Calculated properties

CaRuRhP2 in I-4m2 was studied in r²SCAN, where its volume per atom equals 15.8 Å^3/atom.
Within r²SCAN, La6Zn5Bi in Cmmm is found to have a volume per atom of 27.8 Å^3/atom.
Y2Ir3Ga in P6_3/mmc was studied in r²SCAN, where its volume per atom equals 17.8 Å^3/atom.
Y3Mg3RhPt2 in P-62m was studied in r²SCAN, where its volume per atom equals 21.1 Å^3/atom.
Within r²SCAN, BiGa3(BO3)4 in R32 is found to have a volume per atom of 9.8 Å^3/atom.
KGaGeSe3 in Cmcm was studied in r²SCAN+rVV10, where its volume per atom equals 26.1 Å^3/atom.
Within r²SCAN, Na6Po2O in P-3m1 is found to have a volume per atom of 24.7 Å^3/atom.
Within r²SCAN, PrCoGe3 in I4mm is found to have a volume per atom of 18.3 Å^3/atom.